## OH-terminated amorphous Al$_2$O$_3$ (7.2 OH nm⁻²), surface Al atom (bonded to 5 O, and to N of the adsorbate; 1.8 Å below the adsorbate-free surface's top heavy atom) beside intact adsorbed SiH2(NMe2)2, surface coverage 0.90 nm⁻²
r²SCAN ΔSCF on r²SCAN+rVV10 geometries results
remark: its lab check passed, but had no case like this; one small patch, and a learned potential made the glass; the surface is metastable, as it has a lower form
core-level Al 2p3/2 binding-energy shift (relative to the substrate's own line): 0.58 eV
initial-state part of the Al 2p3/2 shift (relative to the substrate's own line): 0.60 eV
final-state (screening) part of the Al 2p3/2 shift (relative to the substrate's own line): -0.02 eV